Computed values

* rhombohedral Bi$_{2}$Te$_{3}$: HSE06+SOC n$_{i}$ at room temperature 1.3e+18 cm⁻³, n$_{i}$ at 600 K 1.1e+19 cm⁻³, n$_{i}$ at 900 K 3.1e+19 cm⁻³